Calculated properties

tetragonal Ta1 Te4 [No. 124]; DFT-PBE; lowest optical phonon frequency at Γ (imaginary shown as negative): 63.01 cm-1
Sn3Zn2S5 [I4/mmm]; DFT-r2SCAN; lowest optical phonon frequency at Γ (imaginary shown as negative): -139.0 cm-1